{"formula": "CuIn", "sg": "P6/mmm", "case": "(10-10) surface, 15.3 Å film", "xc": "DFT-PBEsol", "remark": "doubtful", "N(E) within ~0.2 eV of E_F [states/eV per atom]": 0.374}
{"formula": "Ca6GaAl", "sg": "I4/mmm", "case": "(100) surface, 5.2 Å film", "xc": "DFT (r2SCAN)", "mean NN distance [Å]": 3.246, "film thickness (nucleus to nucleus) [Å]": 2.763, "shortest interatomic contact [Å]": 3.038}
{"formula": "Cu", "case": "substitutional cadmium dopant (Cd_Cu), 1 in 27", "xc": "DFT (r2SCAN)", "remark": "doubtful", "N(E) within ~0.4 eV of E_F [states/eV per atom]": 0.261}
{"formula": "orthorhombic ordered Hg₀.₂₅Zn₀.₇₅O", "sg": "Pmn2₁", "xc": "DFT (r2SCAN)", "calculated largest energy gap near the Fermi level [eV]": 0.860, "calculated energy separation between the highest filled and lowest empty states [eV]": 0.105}